TiPdAu [I4mm], -0.5% biaxial strain in the (110) plane by DFT-PBEsol => cell volume per atom 15.5 Å3/atom
monoclinic Pb₄SSe₂Te [No. 10], (001) plane strained biaxially by -0.8% by HISS+SOC => cell volume per atom 29.0 Å3/atom
orthorhombic NbAlO₄ [No. 65] by SCAN+rVV10 => cell volume per atom 10.2 Å3/atom
monoclinic In₂AlSe₂S₂ [No. 12] by DFT (LDA) => cell volume per atom 21.1 Å3/atom
monoclinic ScYK₂Te₄ [No. 10] by PBEsol+D3(BJ)-ATM => cell volume per atom 31.2 Å3/atom
trigonal AlB₂N₃ [No. 156] by DFT-r2SCAN => cell volume per atom 7.4 Å3/atom
Ti2Co2NiAl [P2/m] by SG4 => cell volume per atom 12.4 Å3/atom
tetragonal Pt₂Ni [No. 139] by DFT-PBEsol => cell volume per atom 13.6 Å3/atom
ZnHgSe2 [Cm] by DFT (LDA) => cell volume per atom 24.7 Å3/atom
rhombohedral Ti₂Ge₅C₇ [No. 160], (0001) plane strained biaxially by -1.2% by DFT-r2SCAN => cell volume per atom 12.1 Å3/atom
orthorhombic PdPtZr₂ [No. 38] by HISS => cell volume per atom 18.9 Å3/atom
tetragonal InPt₂Mg [No. 123] by OFR2 => cell volume per atom 16.3 Å3/atom
tetragonal AlTi₇ [No. 123] by DFT-PBEsol => cell volume per atom 16.4 Å3/atom
rhombohedral Pb₄MgS₅ [No. 166] by MACE-MPA-0 (machine-learned potential) => cell volume per atom 25.3 Å3/atom
tetragonal WV₄C₄ [No. 87] by PET-OMAD-S (machine-learned potential) => cell volume per atom 9.8 Å3/atom
tetragonal GaInCa₂P₂ [No. 99], at 3 GPa by HISS => cell volume per atom 23.3 Å3/atom
orthorhombic InWO₄ [No. 65], (001) plane strained biaxially by +2% by DFT-PBEsol => cell volume per atom 12.3 Å3/atom
trigonal Al₃GaN₄ [No. 156] by DFT-r2SCAN => cell volume per atom 10.7 Å3/atom
tetragonal AlTlLi₂Se₄ [No. 82], (001) plane strained biaxially by -3% by PET-OMAD-S (machine-learned potential) => cell volume per atom 24.1 Å3/atom
tetragonal Hf₂CaSrN₄ [No. 99], (001) plane strained biaxially by +0.8% by PET-OMAD-S (machine-learned potential) => cell volume per atom 16.0 Å3/atom
MnGaO3 [P63/mmc] by DFT-HSE06 => cell volume per atom 10.4 Å3/atom
tetragonal ScZrSb [No. 129] by DFT-r2SCAN => cell volume per atom 22.4 Å3/atom
FeCo4Mn [P6/mmm], +1.2% uniaxial strain along [0001] by DFT-r2SCAN (remark: doubtful) => cell volume per atom 11.8 Å3/atom
PtRh2Cd [Cmmm] by HSE03 => cell volume per atom 15.2 Å3/atom